{"formula": "PbBiCuO₂Se", "sg": "P4/nmm", "case": "orbitals: Bi Cu O Pb Se", "xc": "r2SCAN+rVV10", "Bi p contribution to the monolayer conduction band minimum [%]": 65, "Cu s-projected share of the lowest unoccupied states of the isolated monolayer [%]": 5, "contribution of copper d orbitals to the bottom of the conduction band of an isolated single layer [%]": 1, "O s-projected share of the lowest unoccupied states of the isolated monolayer [%]": 6, "O p contribution to the monolayer conduction band minimum [%]": 3, "Pb s-projected share of the lowest unoccupied states of the isolated monolayer [%]": 2}